{"compound": "tetragonal Pt5CdP (platinum cadmium phosphide)", "space_group": "P4/mmm, no. 123", "system": "relaxed using the r2SCAN functional", "method": "HSE06 + Boltzmann transport with a constant relaxation time", "remark": "the same calculation in r2SCAN missed its lab check on Hall coefficients for a constant mean free path; a component's sign depends on the scattering that is assumed", "ordinary Hall coefficient for B ∥ a and ω_cτ ≪ 1 at 295 K (R_H < 0 for electrons) [×10⁻¹⁰ m³/C]": 2.04, "ordinary weak-field Hall coefficient at 295 K with the field along the c axis (negative for electron-like carriers) [×10⁻¹⁰ m³/C]": 0.334, "direction-averaged initial slope dρ_H/dB of the ordinary Hall resistivity at 295 K (negative if electron-like) [×10⁻¹⁰ m³/C]": 1.47}